compound, symmetry, system, functional, remark, highest optical phonon frequency at Γ [cm-1], expt.
CsPo, P63/mmc, -, PET-MAD-S 1.6 (machine-learned potential), without LO-TO splitting, 66, -
Ti2FeCo9, No. 123, -, EAM (force field), without LO-TO splitting, 327, -
CaPt6B2, No. 191, -, HSE06, without LO-TO splitting, 648, -
Sc2OsPd, No. 123, -, GGA-PBEsol, without LO-TO splitting, 334, -
ScZn3AlO6, No. 160, -, rigid-ion Morse (force field), without LO-TO splitting, 788, -
Ac2Y4O8IBr, I4/mmm, -, MACE-MPA-0+D3(BJ) (machine-learned potential), without LO-TO splitting, 628, -
TaCrAl6, P4/mmm, -, GGA-PBEsol, without LO-TO splitting, 377, -
Cs4Rb2SbP, No. 187, -, PET-MAD-S 1.6 (machine-learned potential), without LO-TO splitting, 131, -
C12H12S4, No. 14, -, rVV10, doubtful: the cell isn't fully relaxed; without LO-TO splitting, 3025, -
BaCa2Ag3O6, No. 12, -, GGA-PBEsol, without LO-TO splitting, 564, -
Ir2RhSe8, No. 2, -, PET-OMAD-S (machine-learned potential), without LO-TO splitting, 242, -
Hf3ZrO8, No. 115, (110)-plane biaxial strain: -2%, GGA-PBEsol, without LO-TO splitting, 693, -
YTaO4, No. 115, -, r²SCAN, without LO-TO splitting, 675, "YTaO4 (M fergusonite (monoclinic)): highest zone-centre phonon = 825 cm⁻¹ (Raman-active modes only, Raman spectroscopy)"
Zr2TiPd2Ni2As4, Pm, -, GGA-PBEsol, without LO-TO splitting, 302, -
Ta2Mo3, I4/mmm, -, HSEsol, without LO-TO splitting, 278, -
LuIrAl, No. 189, -, SevenNet-l3i5 (machine-learned potential), doubtful: it relaxed to a cell whose proportions differ from the given one's by over 8%; without LO-TO splitting, 324, -
MgAuSb, No. 216, -, LDA, without LO-TO splitting, 203, -
Cd3BeS2Te2, No. 25, -, GGA-PBEsol, without LO-TO splitting, 451, -
TiIr2Al5, No. 139, -, HSE06, without LO-TO splitting, 375, -
Au2CdSiTe4, No. 121, -, r²SCAN, without LO-TO splitting, 330, -
Ga2AlAs3, I-4m2, -2.4% biaxial strain in the (001) plane, r²SCAN, without LO-TO splitting, 397, -
In3Ag2Co2Sb3, No. 156, -, PET-OMat-S (machine-learned potential), without LO-TO splitting, 201, -
Zr2VW3, P4/mmm, -, MACE-MPA-0 (machine-learned potential), without LO-TO splitting, 211, -
Ag5Te2Cl, C2/m, -, GGA-PBEsol, doubtful: it relaxed to a cell whose proportions differ from the given one's by over 8%; without LO-TO splitting, 189, -